Simulation summary

Compound, Case, Functional, Remark, Core-level O 1s binding-energy shift (relative to its element's mean in the defect-free film) [eV]
amorphous InGaZnO4 quenched at 270 K/ps, "O atom (neighbours Ga at 1.84 Å (which has 4 O), Ga at 1.90 Å (5 O), In at 2.13 Å (4 O); 3.03 Å from the defect) at interstitial H (charge -1; as H on metal; nearest metals In at 1.7 Å, Zn at 3.0 Å, Ga at 3.2 Å, Zn at 3.4 Å and Zn at 3.5 Å)", HSE06 ΔSCF on r2SCAN geometries, "not checked against measurements; a learned potential made the glass; usually not the lowest form at this charge; without the cell's charged background, about 0.2 eV higher per unit of positive charge", -0.44